DFT results

At the r2SCAN (VASP) level, CrB-type NbB (remark: not checked against measurements) shows a spin-summed Fermi surface area of 21.3 Å⁻², an average Fermi velocity of 6.89 ×10⁵ m/s and a Fermi-level DOS per atom of 0.235 states/(eV atom).
At the optB88-vdW//rev-vdW-DF2 level, the reaction cyclo[CH(SiH2)CHCHCHCH]* → (Cp)* + SiH2* on Si-terminated Mo3Si(110) (remark: not checked against measurements) shows a reaction energy with each species adsorbed separately of -0.05 eV.
According to r2SCAN, zinc on the hafnium site near the interface of a-HfO<sub>2</sub> on a-InGaZn<sub>4</sub>O<sub>7</sub> (1.0 Å into the amorphous HfO2 from interface 1, at a site bonded to 5 O, Fermi level at the VBM of amorphous InGaZn4O7, against hcp Zn and hcp Hf) (remark: one site in one model; not checked against measurements) has a formation energy, charge state +2 of 7.83 eV, a formation energy, charge state +1 of 8.16 eV, a formation energy, charge state 0 of 8.60 eV, a formation energy, charge state -1 of 9.33 eV and a formation energy, charge state -2 of 9.97 eV.
At the r2SCAN+rVV10 level, I_ad on free-standing ML h-BN (remark: not checked against measurements) shows an uncharged defect formation energy with solid iodine as the reservoir of 1.06 eV.
According to scalar-relativistic r2SCAN, an isolated neutral Ne–Rh atom pair (lowest electronic state found, interaction energy divided by the bare nuclear Coulomb repulsion) (remark: not checked against measurements) has an interatomic screening function at 1.8 Å separation of 0.000557, an interatomic screening function at 2 Å separation of 0.000290, an interatomic screening function at 2.2 Å separation of 0.000138, an interatomic screening function at 2.4 Å separation of 6.57e-05, an interatomic screening function at 2.6 Å separation of 3.06e-05 and an interatomic screening function at 2.8 Å separation of 1.27e-05.
According to r2SCAN molecular dynamics, one impact of a neutral 50 eV Ar atom on bare Si(100), with buckled dimers (p(2×2)) (incident at 75° from the normal, on a line that passes 0.90 Å from Si at the top and 1.96 Å from Si 0.7 Å below the top, slab at 0 K) (remark: one trajectory, not a mean) has an E<sub>kin</sub> of the remaining atoms at the final time step (189 fs) of 3.53 eV, a potential energy change at the end of the simulation (189 fs) of 6.83 eV and an accumulated damping loss E<sub>damp</sub> to the surrounding solid at the last time step (t = 189 fs) of 1.58 eV.
At the RPBE-D3//r2SCAN+rVV10 level, GaCl<sub>3</sub> adsorbed on the clean, buckled-dimer Ge(100)-p(2×2) surface (0.78 intact molecules per nm²) (remark: the same calculation in r2SCAN+rVV10 missed its lab check; counts from the monomer, though the vapour can be largely dimers) shows an adsorbate binding energy E<sub>b</sub> (more negative = stronger binding) of -1.78 eV.
At the LAK on r2SCAN geometries level, an H that isn't a hydroxyl's at interstitial H (charge 0; with a neutral H atom or a hole on O) in amorphous mixed oxide of indium, gallium and zinc in the atomic proportions 5:1:6 (remark: a learned potential made the glass; such forms are almost never the stable ones; most sites ionize in HSE06) shows a mean value of the isotropic ¹H hyperfine parameter over 10 sites of 588 MHz, a lowest ¹H A<sub>iso</sub> among 10 sites of 293 MHz, a highest isotropic hyperfine constant a<sub>iso</sub> of ¹H across 10 sites of 899 MHz and a 1σ spread in A<sub>iso</sub>(¹H) across 10 sites of 188 MHz.
At the r2SCAN + T-matrix and Boltzmann transport level, Sb on Al's site in zinc-blende AlAs (F-43m) (neutral, 1e20 defects/cm³) (remark: this method missed its lab check) shows a lattice thermal conductivity at 300 K with a boundary scattering length of 20 nm of 6.33 W/m-K, a lattice thermal conductivity at 300 K with a boundary scattering length of 100 nm of 11.5 W/m-K and a lattice thermal conductivity at 300 K with a boundary scattering length of 1000 nm of 16.5 W/m-K.
According to ωB97M-V//ωB97X-D3(BJ), the reaction BCl(NH<sub>3</sub>)(g) + e⁻ → BCl⁺(g) + NH<sub>3</sub>(g) + 2e⁻ (remark: not checked against measurements) has a thermochemical threshold E<sub>th</sub>(0 K) of 10.15 eV.
At the PBE0-D3(BJ)//ωB97X-D3(BJ) level, the gas-phase ion-pair formation e⁻ + nPrNH2 → CH3CH2CHNH2⁺ + H⁻ + e⁻ (parent molecule: propylamine) (remark: not checked against measurements) shows a thermochemical threshold E<sub>th</sub>(0 K) of 8.71 eV.
According to a collision-limit estimate on PBE0-D3(BJ), the gas-phase reaction Y(EtCp)3 → Y(EtCp)2 + EtCp (remark: not checked against measurements) has a log10(k∞,max/s⁻¹) at 200 °C of -20.9, a log10(k∞,max/s⁻¹) at 300 °C of -13.5 and a log10(k∞,max/s⁻¹) at 400 °C of -8.4.